Simulation summary

Task: estimate the PBEsol on HSE06 geometries result for a substitutional Cl impurity at the C site adjacent to a substitutional P impurity at the Si site in 4H-silicon carbide (P6₃mc, No. 186) (4H polytype, charge -1, spin 1/2, on the hexagonal site of C and the quasi-cubic site of Si, about C1 symmetry, nucleus: Si with 4 C at 1.88 to 1.89 Å, 2.68 Å from the atom with the most spin) (remark: the isotropic part lacks core polarization).
Answer: isotropic ²⁹Si hyperfine parameter A_iso -26.8 MHz and anisotropic ²⁹Si hyperfine constant b (A∥ = a + 2b) -1.60 MHz